First-principles data

LuPdAl (space group P-62m), (10-10) face, 12.4 Å thick film; HSE; computed bandgap: 0.00 eV
MnGe2 (space group I4/mcm), (101) face, 13.2 Å thick film; HSE; computed bandgap: 0.00 eV
YGa3Al2 (space group P-3m1), (11-20) face, 6.8 Å thick film; HSE; computed bandgap: 0.00 eV
BaOsFeO6 (space group P312), (11-20) face, 7.6 Å thick film; HSE; computed bandgap: 0.79 eV